Computed values

HSE06@PBE gives YPb2TaO6 (space group #123) (pressurized to 12 GPa) a theoretical minimum direct band gap of 3.159 eV.
HSE06 gives ordered Hg0.75Zn0.25Te (space group #115) (+1.2% biaxial strain parallel to (001)) a theoretical minimum direct band gap of 0.259 eV.
optB88-vdW gives a sheet of Sc2SeTe2 (+2% uniaxial strain in its plane, at right angles to a shortest lattice vector) a theoretical minimum direct band gap of 1.051 eV.
PBE0 predicts that LuScTa2O8 (space group #5) (-3% biaxial strain parallel to (001)) has a theoretical minimum direct band gap of 6.212 eV.
PBEsol gives AgScO2 (space group #166) (at the lattice parameters of AgFeO2) a theoretical minimum direct band gap of 1.728 eV.
PBE0@PBE predicts that RbBSe3 (space group #14) (under biaxial strain of +1.6% in the (100) plane, other dimensions fixed) has a theoretical minimum direct band gap of 3.356 eV.
HSE06@PBE gives InAlO3 (space group #161) a theoretical minimum direct band gap of 4.036 eV.
HSE06@PBE predicts that InNbC2 (space group #186) (-4.5% biaxial strain parallel to (0001)) has a theoretical minimum direct band gap of 2.044 eV.
optB88-vdW predicts that CuAlSiO4 (space group #24) (pressurized to 3 GPa) has a theoretical minimum direct band gap of 1.400 eV.
PW91 predicts that CaAl2HfO6 (space group #44) has a theoretical minimum direct band gap of 4.147 eV.
r²SCAN gives ordered Mg0.5Zn0.5F2 (space group #113) a theoretical minimum direct band gap of 5.718 eV.
r²SCAN predicts that K5AgS3 (space group #189) (+3% biaxial strain parallel to (0001)) has a theoretical minimum direct band gap of 1.512 eV.
HSE06@PBE predicts that YGaN2 (space group P-4m2) (+1.5% uniaxial strain along [001], other dimensions held) has a theoretical minimum direct band gap of 2.722 eV.
HSE06@PBE predicts that InBa2NbO6 (space group #123) has a theoretical minimum direct band gap of 3.421 eV.
HSE06+D3(BJ)-ATM predicts that wurtzite gallium nitride (space group #186) has a theoretical minimum direct band gap of 2.938 eV. Measurements on it find a band gap of 3.4 eV (bulk).
HSE06@PBE predicts that SnSi5C6 (space group #156) (ε_[0001] = +4.5%, uniaxial) has a theoretical minimum direct band gap of 2.573 eV.